DFT results

tetragonal (P42/nmc) Hf0.5Zr0.5O2 with Y on 12.5% of the cation sites and compensating vacancies on 3.12% of the O sites, clamped to the polar phase's (001) plane at -2% biaxial strain, in its own lowest orientation, one quasi-random Hf14Zr14Y4O62 cell; r2SCAN (remark: not checked against measurements; the tetragonal cell is distorted, and is tetragonal only on average); direction-averaged optical permittivity: 4.76
tetragonal P42/nmc ZrO<sub>2</sub> with Gd substituting 6.25% of the cation sites and charge-compensating vacancies on 1.56% of the O sites, epitaxial constraint: polar phase (111), biaxial strain -3%, orientation of lowest energy for this phase, 1 SQS, Zr<sub>30</sub>Gd<sub>2</sub>O<sub>63</sub>; r2SCAN+rVV10 (remark: not checked against measurements; the tetragonal cell is distorted, and is tetragonal only on average); direction-averaged optical permittivity: 4.91
tetragonal P42/nmc Hf<sub>0.5</sub>Zr<sub>0.5</sub>O<sub>2</sub> with Gd substituting 6.25% of the cation sites and charge-compensating vacancies on 1.56% of the O sites, epitaxial constraint: polar phase (001), biaxial strain -2%, orientation of lowest energy for this phase, 1 SQS, Hf<sub>15</sub>Zr<sub>15</sub>Gd<sub>2</sub>O<sub>63</sub>; r2SCAN+rVV10 (remark: not checked against measurements); direction-averaged optical permittivity: 4.88
tetragonal (P42/nmc) Hf0.5Zr0.5O2 with Ca on 6.25% of the cation sites and compensating vacancies on 3.12% of the O sites, clamped to the polar phase's (111) plane at -2% biaxial strain, in its own lowest orientation, one quasi-random Hf15Zr15Ca2O62 cell; r2SCAN (remark: not checked against measurements; the tetragonal cell is distorted, and is tetragonal only on average); direction-averaged optical permittivity: 4.75
tetragonal P42/nmc ZrO<sub>2</sub> with Ni substituting 3.12% of the cation sites and charge-compensating vacancies on 1.56% of the O sites, no applied stress, one SQS realization with cell contents Zr<sub>31</sub>NiO<sub>63</sub>; HSE06 (remark: not checked against measurements); direction-averaged optical permittivity: 4.71
tetragonal (P42/nmc) HfO2 with Sr on 3.12% of the cation sites and compensating vacancies on 1.56% of the O sites, clamped to the polar phase's (111) plane at -3% biaxial strain, in its own lowest orientation, one quasi-random Hf31SrO63 cell; LDA (remark: not checked against measurements; the tetragonal cell is distorted, and is tetragonal only on average); direction-averaged optical permittivity: 5.04
Hf<sub>0.5</sub>Zr<sub>0.5</sub>O<sub>2</sub> with the monoclinic P21/c structure and 18.8% cationic substitution by Ti, no applied stress, one SQS realization with cell contents Hf<sub>13</sub>Zr<sub>13</sub>Ti<sub>6</sub>O<sub>64</sub>; r2SCAN+rVV10 (remark: not checked against measurements); direction-averaged optical permittivity: 5.06
polar Pca2₁ Hf<sub>0.5</sub>Zr<sub>0.5</sub>O<sub>2</sub> containing La on 6.25% of cation sites together with compensating O-site vacancies on 1.56% of O sites, no applied stress, one SQS realization with cell contents Hf<sub>15</sub>Zr<sub>15</sub>La<sub>2</sub>O<sub>63</sub>; r2SCAN+rVV10 (remark: not checked against measurements); direction-averaged optical permittivity: 4.86
Hf<sub>0.5</sub>Zr<sub>0.5</sub>O<sub>2</sub>:Te (Pca2₁, Te on 3.12% of cation sites), no applied stress, one SQS realization with cell contents Zr<sub>16</sub>Hf<sub>15</sub>TeO<sub>64</sub>; HSE06 (remark: not checked against measurements); direction-averaged optical permittivity: 4.62
tetragonal (P42/nmc) ZrO2 with Si on 6.25% of the cation sites, with the dopants filling adjacent cation planes in turn, normal to the polar phase's c axis, stress-free, Zr30Si2O64 cell; LDA (remark: not checked against measurements); direction-averaged optical permittivity: 5.48
polar orthorhombic (Pca21) ZrO2 with Mg on 9.38% of the cation sites and compensating vacancies on 4.69% of the O sites, stress-free, one quasi-random Zr29Mg3O61 cell; LDA (remark: not checked against measurements; a more distorted form of the stress-free polar phase is lower); direction-averaged optical permittivity: 5.24
polar orthorhombic (Pca21) ZrO2 with Gd on 3.12% of the cation sites and Nb on 3.12% of the cation sites, stress-free, one quasi-random Zr30GdNbO64 cell; r2SCAN (remark: not checked against measurements); direction-averaged optical permittivity: 5.06
tetragonal P42/nmc Hf<sub>0.5</sub>Zr<sub>0.5</sub>O<sub>2</sub> with Al substituting 6.25% of the cation sites and charge-compensating vacancies on 1.56% of the O sites, epitaxial constraint: polar phase (001), biaxial strain 0%, orientation of lowest energy for this phase, 1 SQS, Hf<sub>15</sub>Zr<sub>15</sub>Al<sub>2</sub>O<sub>63</sub>; LDA (remark: not checked against measurements; the tetragonal cell is distorted, and is tetragonal only on average); direction-averaged optical permittivity: 5.21
Si-doped tetragonal Hf<sub>0.5</sub>Zr<sub>0.5</sub>O<sub>2</sub> (P42/nmc) with 6.25% of the cation sites substituted, no applied stress, one SQS realization with cell contents Hf<sub>15</sub>Zr<sub>15</sub>Si<sub>2</sub>O<sub>64</sub>; HSE06 (remark: not checked against measurements; the tetragonal cell is distorted, and is tetragonal only on average; the cell is held, and may deform if free); direction-averaged optical permittivity: 4.49
monoclinic (P21/c) HfO2 with Si on 6.25% of the cation sites, with the dopants filling adjacent cation planes in turn, normal to the polar phase's b axis, stress-free, Hf30Si2O64 cell; LDA (remark: not checked against measurements); direction-averaged optical permittivity: 4.89
polar orthorhombic (Pca21) HfO2 with Zr on 75% of the cation sites, with the dopants filling adjacent cation planes in turn, normal to the polar phase's a axis, stress-free, Zr24Hf8O64 cell; HSE06 (remark: not checked against measurements); direction-averaged optical permittivity: 4.62
polar orthorhombic (space group No. 29) ZrO<sub>2</sub> co-substituted with Al (3.12% of cation sites) and Sc (3.12% of cation sites) plus compensating O-site vacancies (1.56% of O sites), no applied stress, one SQS realization with cell contents Zr<sub>30</sub>AlScO<sub>63</sub>; r2SCAN+rVV10 (remark: not checked against measurements); direction-averaged optical permittivity: 4.98
monoclinic (P21/c) ZrO2 with Sc on 6.25% of the cation sites and Nb on 6.25% of the cation sites, stress-free, one quasi-random Zr28Sc2Nb2O64 cell; r2SCAN+rVV10 (remark: not checked against measurements); direction-averaged optical permittivity: 4.97
tetragonal (P42/nmc) HfO2 with Ca on 3.12% of the cation sites and compensating vacancies on 1.56% of the O sites, clamped to the polar phase's (111) plane at -3% biaxial strain, in its own lowest orientation, one quasi-random Hf31CaO63 cell; r2SCAN+rVV10 (remark: not checked against measurements; the tetragonal cell is distorted, and is tetragonal only on average); direction-averaged optical permittivity: 4.56
HfO<sub>2</sub>:Ti (Pca2₁, Ti on 6.25% of cation sites), no applied stress, one SQS realization with cell contents Hf<sub>30</sub>Ti<sub>2</sub>O<sub>64</sub>; r2SCAN+rVV10 (remark: not checked against measurements); direction-averaged optical permittivity: 4.87
Sm-substituted m-phase Hf<sub>0.5</sub>Zr<sub>0.5</sub>O<sub>2</sub> (P21/c) with a Sm cation fraction of 12.5% and a compensating O-vacancy fraction of 3.12%, no applied stress, one SQS realization with cell contents Hf<sub>14</sub>Zr<sub>14</sub>Sm<sub>4</sub>O<sub>62</sub>; HSE06 (remark: not checked against measurements); direction-averaged optical permittivity: 4.29
tetragonal P42/nmc HfO<sub>2</sub> with Sr substituting 6.25% of the cation sites and charge-compensating vacancies on 3.12% of the O sites, epitaxial constraint: polar phase (111), biaxial strain -2%, orientation of lowest energy for this phase, 1 SQS, Hf<sub>30</sub>Sr<sub>2</sub>O<sub>62</sub>; r2SCAN (remark: not checked against measurements; the tetragonal cell is distorted, and is tetragonal only on average); direction-averaged optical permittivity: 4.59
monoclinic (P21/c) HfO<sub>2</sub> with Y on 6.25% and Si on 3.12% of cation sites and compensating vacancies on 1.56% of O sites, no applied stress, one SQS realization with cell contents Hf<sub>29</sub>Y<sub>2</sub>SiO<sub>63</sub>; r2SCAN+rVV10 (remark: not checked against measurements); direction-averaged optical permittivity: 4.45
monoclinic (P21/c) ZrO<sub>2</sub> with Al on 6.25% and Ge on 3.12% of cation sites and compensating vacancies on 1.56% of O sites, no applied stress, one SQS realization with cell contents Zr<sub>29</sub>Al<sub>2</sub>GeO<sub>63</sub>; HSE06 (remark: not checked against measurements); direction-averaged optical permittivity: 4.40
tetragonal (P42/nmc) Hf0.5Zr0.5O2 with uncompensated vacancies on 3.12% of the O sites, stress-free, one quasi-random Hf16Zr16O62 cell; r2SCAN+rVV10 (remark: not checked against measurements); direction-averaged optical permittivity: 5.36
polar Pca2₁ phase of HfO<sub>2</sub> with 12.5 cat.% Y and 12.5 cat.% Nb, no applied stress, one SQS realization with cell contents Hf<sub>24</sub>Y<sub>4</sub>Nb<sub>4</sub>O<sub>64</sub>; PBEsol (remark: not checked against measurements); direction-averaged optical permittivity: 5.31
tetragonal (P42/nmc) ZrO2 with Ge on 12.5% of the cation sites, with the dopants filling adjacent cation planes in turn, normal to the polar phase's c axis, stress-free, Zr28Ge4O64 cell; LDA (remark: not checked against measurements); direction-averaged optical permittivity: 5.44
tetragonal (P42/nmc) HfO2 with Ti on 6.25% of the cation sites, clamped to the polar phase's (001) plane at -2% biaxial strain, in its own lowest orientation, one quasi-random Hf30Ti2O64 cell; r2SCAN (remark: not checked against measurements; the tetragonal cell is distorted, and is tetragonal only on average); direction-averaged optical permittivity: 4.76
Cd-substituted m-phase Hf<sub>0.5</sub>Zr<sub>0.5</sub>O<sub>2</sub> (P21/c) with a Cd cation fraction of 9.38% and a compensating O-vacancy fraction of 4.69%, no applied stress, one SQS realization with cell contents Zr<sub>15</sub>Hf<sub>14</sub>Cd<sub>3</sub>O<sub>61</sub>; PBEsol (remark: not checked against measurements); direction-averaged optical permittivity: 5.04
tetragonal P42/nmc ZrO<sub>2</sub> with Ba substituting 3.12% of the cation sites and charge-compensating vacancies on 1.56% of the O sites, epitaxial constraint: polar phase (001), biaxial strain 0%, orientation of lowest energy for this phase, 1 SQS, Zr<sub>31</sub>BaO<sub>63</sub>; LDA (remark: not checked against measurements); direction-averaged optical permittivity: 5.49
polar orthorhombic (space group No. 29) HfO<sub>2</sub> co-substituted with Al (3.12% of cation sites) and Gd (3.12% of cation sites) plus compensating O-site vacancies (1.56% of O sites), no applied stress, one SQS realization with cell contents Hf<sub>30</sub>AlGdO<sub>63</sub>; LDA (remark: not checked against measurements); direction-averaged optical permittivity: 5.05
tetragonal (P42/nmc) HfO<sub>2</sub> co-doped with 6.25 at.% La and 6.25 at.% Ta (cation basis), epitaxial constraint: polar phase (001), biaxial strain 0%, orientation of lowest energy for this phase, 1 SQS, Hf<sub>28</sub>La<sub>2</sub>Ta<sub>2</sub>O<sub>64</sub>; r2SCAN+rVV10 (remark: not checked against measurements; the tetragonal cell is distorted, and is tetragonal only on average); direction-averaged optical permittivity: 4.74